Simulation summary

| compound | space group | case | functional | remark | ⁹¹Zr isotropic hyperfine coupling constant [MHz] |
|---|---|---|---|---|---|
| monoclinic ZrO2 | P21/c | Rh on Zr's site, charge +2, spin 3/2, about C1 symmetry, nucleus: Zr with 7 O at 2.03 to 2.29 Å, 3.8 Å from the atom with the most spin | PBEsol on HSE06 geometries | hardly checked against measurements for such a metal; a lower, rearranged state exists; the isotropic part is numerically unsure by about 3 MHz; the isotropic part lacks core polarization | 2.31 |